Crystal	Space group	Case	Functional	Result
rhombohedral Ni12TbB6(11-23)	R-3m	no spin	r2SCAN meta-GGA	work function Φ 4.88 eV
orthorhombic Al2CaO4	Cmcm	-	r2SCAN meta-GGA	net magnetic moment μ 0.00 μB/atom